compound, symmetry, expt., functional, result
Na2InNpCl8, "P-1, No. 2", -, r2SCAN+rVV10, electron mass (at 5° from c) 0.46 m_e; electron mass (at 7° from [110]) 0.72 m_e; electron mass (at 2° from [1−10]) 1.7 m_e
C16H10N2OS, "P-1, No. 2", -, r2SCAN+rVV10, electron mass (at 6° from the normal to the bc plane) 8.9 m_e
TlHgNpBr6, P312, -, r2SCAN+rVV10, electron mass (in the ab plane) 1.1 m_e; electron mass (along c) 0.91 m_e
LiBrO3, "P21, No. 4", -, r2SCAN+rVV10, electron mass (along b) 3.3 m_e; electron mass (at 13° from [101]) 7.7 m_e; electron mass (at 13° from [10−1]) 8.3 m_e
C13H13N3O6, P-1, -, r2SCAN+rVV10, electron mass (at 10° from b) 3.5 m_e; electron mass (at 12° from a) 11 m_e
BiCrGeO6, P42nm, -, r2SCAN+U, electron mass (in the ab plane) 0.32 m_e; electron mass (along c) 0.38 m_e
RbBiCu2Cl6, R-3, -, r2SCAN+rVV10, electron mass (in the ab plane) 0.62 m_e; electron mass (along c) 3.4 m_e
CsLaTeBr2, Cmcm, -, r2SCAN+rVV10, electron mass (along a) 0.29 m_e; electron mass (along c) 0.30 m_e
C6H4F2, P21/c, -, r2SCAN+rVV10, electron mass (at 6° from a) 1.8 m_e; electron mass (along b) 2.6 m_e; electron mass (at 6° from the normal to the ab plane) 13 m_e
Na2WCl6, "P21/c, No. 14", -, r2SCAN+U+rVV10, electron mass (along c) 3.3 m_e; electron mass (along b) 8.4 m_e
Rb2Zn(H2P2O7)2·2H2O, "P-1, No. 2", -, r2SCAN, electron mass (at 11° from [011]) 0.49 m_e; electron mass (at 17° from [11−1]) 0.51 m_e; electron mass (at 14° from [1−10]) 0.53 m_e
SnN2Se2, "C2/m, No. 12", -, r2SCAN+rVV10, electron mass (along a) 0.29 m_e; electron mass (along b) 0.37 m_e; electron mass (normal to the ab plane) 8.6 m_e
CsRbInCl3, "C2/m, No. 12", -, r2SCAN+rVV10, electron mass (along b) 0.43 m_e; electron mass (along c) 0.84 m_e
tetragonal BaTiO3, P4mm, electron mass = 6.5 m_e (n-type), r2SCAN, electron mass (in the ab plane) 0.49 m_e; electron mass (along c) 13 m_e
Sr2AgWO6, "C2/m, No. 12", -, r2SCAN, electron mass (along b) 1.5 m_e; electron mass (along c) 2.3 m_e; electron mass (normal to the bc plane) 18 m_e
GdInTeO6, "P312, No. 149", -, r2SCAN, electron mass (in the ab plane) 0.40 m_e; electron mass (along c) 0.44 m_e